First-principles data

Compound  Space group  Case  Method  Result
monoclinic Hf3TiWC4 (010)  Cm, #8  -  DFT-r2SCAN  work function 3.79 eV
triclinic Ca2PbSnSi2O10  P-1, #2  -  DFT-HSE06  calculated band gap 4.00 eV
monoclinic TaW2Mo  C2/m, #12  -  DFT-r2SCAN  density 16.43 g/cm³; energy above competing phases 18 meV/atom; cohesive energy 7.49 eV/atom; states at Fermi level 0.33 per eV per atom
triclinic Cu12SnSi5O18  P1, #1  -  B3LYP  volume 13.9 Å³ per atom
orthorhombic BeGeN2  Pna21, #33  carbon-for-nitrogen substitution (C_N)  the study of a defect (r2SCAN, against HSE06's band edges)  defect's formation energy in mid-gap, under the growth that favours it 2.31 eV
monoclinic Ru2GaAs (100)  P21, #4  -  DFT-r2SCAN  adsorption energy of whole CH4 in r2SCAN -0.24 eV
hexagonal LiNiSn  P-62m, #189  -  DFT-r2SCAN  calculated band gap 0.00 eV
rhombohedral ZnAlSbTe  R3m, #160  -  HSE06+D3  volume 27.8 Å³ per atom
monoclinic Ga3F8  C2/c, #15  -  PBE0  calculated band gap 4.55 eV
tetragonal Ca2Ge7O16  P-4b2, #117  -  DFT-r2SCAN  bulk modulus 124 GPa
tetragonal W3Ge  I4/mmm, #139  -  r2SCAN+rVV10  bulk modulus 235 GPa
cubic NiRhAl2  Fm-3m, #225  -  r2SCAN+rVV10  density 7.14 g/cm³; energy above competing phases 61 meV/atom; cohesive energy 5.41 eV/atom; states at Fermi level 0.60 per eV per atom
orthorhombic WMoPt4  Pmmm, #47  -  DFT-r2SCAN  formation energy -0.37 eV per atom
hexagonal Ta2Nb2Si2C3  P63/mmc, #194  -  DFT-r2SCAN  bulk modulus 232 GPa
triclinic Ca15Hf2Ti13Tc2O48  P1, #1  -  DFT-r2SCAN  formation energy -3.31 eV per atom
rhombohedral AgHg(BF4)F6  R-3, #148  -  r2SCAN+rVV10  formation energy -1.71 eV per atom